Simulation summary

r2SCAN meta-GGA gives SrGeF6 (Fm-3m) (-1.2% biaxial strain in the (111) plane) an ε(0) of 4.2.

DFT (PBEsol) gives rhombohedral MgO6Sc2Sn (R3) (at 8 GPa) an ε(0) of 13.5.

DFT (PBEsol) predicts that cubic AuBaBiSr (F-43m) (remark: doubtful) has an ε(0) of 39.5.

r2SCAN meta-GGA predicts that rhombohedral Cl3InK (R3) (-0.5% biaxial strain in the (0001) plane) has an ε(0) of 9.5.